Calculated properties

[PBEsol] AuY [Cmcm], DFT-r2SCAN optimised structure, a0 < c0 < b0: ballistic-limit conductance per cross-sectional area, current crossing the (111) plane = 0.508 ×10¹⁵ S/m²